## Au3Cu2In (P-6m2)
r²SCAN+SOC results
remark: doubtful
density of states within about 0.2 eV of the Fermi energy: 0.255 states/eV per atom

## Co5Ni (P4/mmm)
PBEsol+DMFT results
largest long-lived d-shell local moment in the paramagnetic state: 0.810 Bohr magnetons
maximum instantaneous local moment of a d shell: 1.620 Bohr magnetons
quasi-particle mass in units of the bare band mass: 2.166

## CoO2 (R-3m)
r2SCAN results
density of states within about 0.4 eV of the Fermi energy: 0.660 states/eV per atom
spin polarisation of the electronic states near the Fermi level: -85.67 %
maximum local spin moment: 0.694 Bohr magnetons

## Ag2B2S3Se (C2)
LDA results
conduction-band effective mass: 0.35 m0